| compound | symmetry | functional | modulus of rigidity [GPa] | elastic modulus (E) [GPa] |
|---|---|---|---|---|
| cubic ScRh₂Tl | Fm-3m | r²SCAN | 66 | 175 |
| trigonal Sr₂Ca₄N₃Cl₃ | P-3m1 | r²SCAN | 39 | 96 |
| orthorhombic TcFe₁₄Co | Cmmm | r²SCAN | 70 | 183 |
| monoclinic Na₃InBi₂ | P2₁/c | r2SCAN+rVV10 | 12 | 32 |